First-principles data

MgCd2O3 (P3m1), (11-20) surface, 5.2 Å film by HSE -> calculated lowest direct band-gap energy E_dir 2.560 eV
rhombohedral WSSe (No. 160), freestanding sheet, 5L by PBE+D3(BJ) -> mean nearest-neighbor separation 2.454 Å, z_max − z_min of the atomic positions 28.35 Å, mean interlayer spacing ⟨d⟩ 6.271 Å